An O atom (bonded to 1 In and 2 Ga; 2.39 Å from the defect) at an O vacancy holding one H (charge -1; as H on metal; the missing O was bonded to 1 In, 1 Ga and 1 Zn; nearest metals Zn at 1.6 Å, In at 2.0 Å, Ga at 2.5 Å, Zn at 3.1 Å and Zn at 3.5 Å) in amorphous InGaZnO4 (cooled at 270 K/ps) was studied in HSE06 on r2SCAN geometries (remark: such values missed their lab check; a learned potential made the glass; it may ionize in a larger cell; metals trap two of the electrons, and in HSE06 such forms are almost never as stable as charge +1; includes a lasting rearrangement of the glass), where its quadrupole coupling C_Q of ¹⁷O equals 6.19 MHz.
An O atom (bonded to 3 In and 1 Zn at 1.92 to 2.39 Å) in amorphous InGaZnO_x (In/Ga/Zn molar ratio 1/2/1) (pristine structure from quench run 3) was studied in DFT (r2SCAN) (remark: such values missed their lab check; a learned potential made the glass; the sign means little, as η is near 1), where its quadrupole coupling C_Q of ¹⁷O equals 1.91 MHz and its field-gradient asymmetry η equals 0.96.